Simulation summary

r2SCAN run on YHfFe2CGe2 in Cm, #8, at 7.5 GPa finished: longest Y–X distance (X = first-shell neighbor) = 2.540 Å, volumetric strain = -4.321 %
r2SCAN run on Y2NiZn in P21/m, #11, +0.8% uniaxial strain along [001] finished: longest Y–X distance (X = first-shell neighbor) = 3.136 Å, mean transverse normal strain = -0.289 %
r2SCAN run on Y2Pt6Al in C2/m, #12, +0.75% biaxial strain in the (001) plane finished: longest Y–X distance (X = first-shell neighbor) = 3.665 Å, strain component in the direction normal to (001) = -0.772 %
HSE06 run on YHfNO2 in I212121, #24, at 20 GPa finished: longest Y–X distance (X = first-shell neighbor) = 2.319 Å, volumetric strain = -8.251 %
r2SCAN run on Y4GeBiSe2 in Imma, #74, -3% biaxial strain in the (001) plane finished: longest Y–X distance (X = first-shell neighbor) = 3.148 Å, strain component in the direction normal to (001) = 1.055 %
r2SCAN run on Y2Pt in Pnma, +2% biaxial strain in the (100) plane finished: longest Y–X distance (X = first-shell neighbor) = 3.056 Å, strain component in the direction normal to (100) = -1.985 %
r2SCAN run on Y6AgIn5 in Cmmm, #65, +0.8% uniaxial strain along [001] finished: longest Y–X distance (X = first-shell neighbor) = 3.800 Å
HSE06 run on Y4S3O4 in Amm2, #38, at 3 GPa finished: longest Y–X distance (X = first-shell neighbor) = 2.276 Å, volumetric strain = -2.779 %